- AlZnZr₂ (Amm2, #38): MACE-MPA-0 (machine-learned potential) bulk elastic modulus 98 GPa
- Cu₁₂PtCo (R-3, #148): MACE-MPA-0 (machine-learned potential) (remark: not the ground state) bulk elastic modulus 141 GPa